First-principles data

DFT-r2SCAN gives orthorhombic Mo3OsPt2 intermetallic in Pmma a density of 16.00 g/cm³, an energy above competing phases of -27 meV/atom, a cohesive energy of 6.30 eV/atom and a states at Fermi level of 0.56 per eV per atom.
DFT-r2SCAN gives tetragonal zinc rhenium nitride (Zn5Re2N8) in P-4 a density of 7.03 g/cm³, an energy above competing phases of 1 meV/atom and a cohesive energy of 4.19 eV/atom.
DFT-r2SCAN predicts that hexagonal hafnium tin carbide (Hf6Sn3C4) in P-6m2 has a density of 11.39 g/cm³, an energy above competing phases of 25 meV/atom, a cohesive energy of 6.88 eV/atom and a states at Fermi level of 0.29 per eV per atom.
DFT-r2SCAN predicts that trigonal calcium tantalum carbide (Ca2Ta4C5) in P-3m1 has a density of 9.53 g/cm³, an energy above competing phases of 82 meV/atom, a cohesive energy of 7.20 eV/atom and a states at Fermi level of 0.41 per eV per atom.
r2SCAN+rVV10 predicts that trigonal SrTh2SnBiSb in P3m1 has a density of 7.99 g/cm³, an energy above competing phases of 28 meV/atom, a cohesive energy of 4.86 eV/atom and a states at Fermi level of 0.12 per eV per atom.
r2SCAN+rVV10 gives monoclinic tantalum niobium oxide (TaNbO5) in Cc a density of 7.08 g/cm³, an energy above competing phases of 0 meV/atom and a cohesive energy of 7.23 eV/atom.
DFT-r2SCAN predicts that zinc-blende BAs has a density of 5.20 g/cm³, an energy above competing phases of 19 meV/atom and a cohesive energy of 4.63 eV/atom. Experiment gives BAs (F-43m) a density of 5.22 g/cm³.
DFT-r2SCAN gives Zr4SbN3 in P63/mmc a density of 7.52 g/cm³, a cohesive energy of 6.51 eV/atom and a states at Fermi level of 0.411 per eV per atom.
DFT (LDA) gives tetragonal hafnium antimonide (Hf5Sb3) in I4/mcm a density of 12.67 g/cm³, an energy above competing phases of -14 meV/atom and a states at Fermi level of 0.56 per eV per atom.
r2SCAN+rVV10 gives rhombohedral calcium lutetium telluride (CaLu2Te4) in R-3m a density of 6.57 g/cm³, an energy above competing phases of 55 meV/atom and a cohesive energy of 4.66 eV/atom. As measured, CaLu2Te4 (rhombohedral) has a density of 6.42 g/cm³.
DFT (LDA) gives triclinic La4Si4O13 in P-1 a density of 5.35 g/cm³ and an energy above competing phases of 43 meV/atom.
r2SCAN+rVV10 gives RbSn2As2 in P-3m1 a density of 5.18 g/cm³, an energy above competing phases of 49 meV/atom, a cohesive energy of 3.11 eV/atom and a states at Fermi level of 0.28 per eV per atom.
DFT-r2SCAN predicts that hexagonal barium zirconium telluride (BaZr8Te9) in P-6m2 has a density of 7.23 g/cm³, an energy above competing phases of 94 meV/atom, a cohesive energy of 4.84 eV/atom and a states at Fermi level of 0.25 per eV per atom.
r2SCAN+rVV10 predicts that trigonal iridium nitride (Ir7N2) in P-3m1 has a density of 19.83 g/cm³, an energy above competing phases of 292 meV/atom, a cohesive energy of 6.69 eV/atom and a states at Fermi level of 0.75 per eV per atom.
r2SCAN+rVV10 gives rhombohedral Ir4As3Se5 in R3 a density of 10.84 g/cm³, a cohesive energy of 4.96 eV/atom and a states at Fermi level of 0.193 per eV per atom.
DFT-r2SCAN gives LiThO2 in R-3m a density of 8.17 g/cm³, an energy above competing phases of 517 meV/atom, a cohesive energy of 5.93 eV/atom and a states at Fermi level of 0.11 per eV per atom.
DFT-r2SCAN predicts that Ta5Ag in C2/m has a density of 15.61 g/cm³, an energy above competing phases of 27 meV/atom, a cohesive energy of 7.09 eV/atom and a states at Fermi level of 1.05 per eV per atom.
DFT-r2SCAN predicts that hexagonal lithium zirconium tantalum nitride (LiZr2Ta3N6) in P6_3/mcm has a density of 10.53 g/cm³, an energy above competing phases of -37 meV/atom, a cohesive energy of 7.07 eV/atom and a states at Fermi level of 0.01 per eV per atom.
DFT-r2SCAN predicts that triclinic Bi10Ge4O23 in P1 has a density of 8.05 g/cm³, an energy above competing phases of 32 meV/atom and a cohesive energy of 4.28 eV/atom.
DFT-r2SCAN predicts that orthorhombic Ag14AlSn intermetallic in Amm2 has a density of 9.77 g/cm³, an energy above competing phases of 35 meV/atom, a cohesive energy of 2.92 eV/atom and a states at Fermi level of 0.24 per eV per atom.
DFT-r2SCAN predicts that orthorhombic Ni6Ge3Sb in Amm2 has a density of 8.76 g/cm³, an energy above competing phases of 6 meV/atom, a cohesive energy of 4.47 eV/atom and a states at Fermi level of 0.57 per eV per atom.
DFT-r2SCAN predicts that NiAs-type MgTe has a density of 4.79 g/cm³, an energy above competing phases of 58 meV/atom and a cohesive energy of 2.99 eV/atom. Experiment gives MgTe (phase not stated) a cohesive energy of 571 kJ/mol (heats of formation). Experiment gives MgTe (wurtzite, P63mc) a density of 3.85 g/cm³.
DFT-r2SCAN gives orthorhombic manganese platinum boride (Mn3PtB4) in Pmmm a density of 8.80 g/cm³, an energy above competing phases of 37 meV/atom, a cohesive energy of 5.42 eV/atom and a states at Fermi level of 0.29 per eV per atom.
DFT-r2SCAN predicts that cubic Sc2AgGa intermetallic in Fm-3m has a density of 5.72 g/cm³, an energy above competing phases of 17 meV/atom, a cohesive energy of 3.94 eV/atom and a states at Fermi level of 0.55 per eV per atom.
DFT-r2SCAN gives cubic HfAl2 intermetallic in Fd-3m a density of 7.55 g/cm³, an energy above competing phases of -48 meV/atom, a cohesive energy of 5.06 eV/atom and a states at Fermi level of 0.22 per eV per atom. In the lab, HfAl2 (P63/mmc) shows a density of 7.532 g/cm³ (X-ray).
r2SCAN+U gives orthorhombic potassium copper oxide (KCuO2) in Cmcm a density of 3.24 g/cm³ and an energy above competing phases of -39 meV/atom.
DFT-r2SCAN predicts that monoclinic CaAl3SiN5 in P2_1 has a density of 3.24 g/cm³, an energy above competing phases of 80 meV/atom and a cohesive energy of 5.64 eV/atom.
DFT-r2SCAN predicts that cubic scandium platinum boride (Sc2Pt6B) in Fm-3m has a density of 15.42 g/cm³, a cohesive energy of 6.38 eV/atom and a states at Fermi level of 0.901 per eV per atom.
DFT-r2SCAN predicts that monoclinic K2C2O4·H2O in C2/c has a density of 2.20 g/cm³, an energy above competing phases of 46 meV/atom and a cohesive energy of 4.77 eV/atom.
DFT-r2SCAN gives LaDyO3 in Pnma a density of 7.60 g/cm³ and an energy above competing phases of 18 meV/atom.
DFT-r2SCAN gives cubic lutetium scandium nitride (Lu2Sc6N7) in Fm-3m a density of 6.22 g/cm³, an energy above competing phases of 37 meV/atom, a cohesive energy of 6.41 eV/atom and a states at Fermi level of 0.20 per eV per atom.
DFT-r2SCAN predicts that tetragonal NaAuIn3Pb intermetallic in P4/nmm has a density of 8.05 g/cm³, an energy above competing phases of 16 meV/atom, a cohesive energy of 2.68 eV/atom and a states at Fermi level of 0.25 per eV per atom.